At the PBE+U level, Cu2MnF6 (P21/c) shows a magnetization M of 0.00 μB per atom.

According to r²SCANh, Li2ZnBe2Se4 (I-42m) has a magnetization M of 0.00 μB per atom.

At the r²SCAN+rVV10 level, SrLu2O2F4 (Pm) shows a magnetization M of 0.00 μB per atom.

According to GGA-PBE, Sr3H2Br4 (P21/m) has a magnetization M of 0.00 μB per atom.

At the r2SCAN meta-GGA level, TlAg3O3 (C2/m) shows a magnetization M of 0.00 μB per atom.

According to r²SCAN+D4, Ti6O3Te4I2 (Immm) has a magnetization M of 0.01 μB per atom.

At the r2SCAN meta-GGA level, Pd15Tl3Bi2 (P4/mmm) shows a magnetization M of 0.00 μB per atom.

At the HSEsol level, ordered Sr0.5Ca0.5PSe3 (P-1) shows a magnetization M of 0.00 μB per atom.

According to r2SCAN meta-GGA, Hf8Pt3B6 (Cmmm) has a magnetization M of 0.00 μB per atom.

At the r²SCAN+rVV10 level, CsSiIO6 (P312) shows a magnetization M of 0.00 μB per atom.

At the r²SCANh level, Li2MgO2 (Fdd2) shows a magnetization M of 0.00 μB per atom.

According to r2SCAN meta-GGA, Nb2Mn3Fe (C2) has a magnetization M of 0.00 μB per atom.